First-principles data

[DFT-PBEsol] diamond (carbon), substitutional Sb atom (Sb_C), net charge +1 e (remark: from a small supercell, whose images affect the defect strongly): distance from Sb to C (the 4 nearest C) = 1.87 Å, stretching force constant between Sb and C (the 4 nearest C) = 36.0 eV/Å²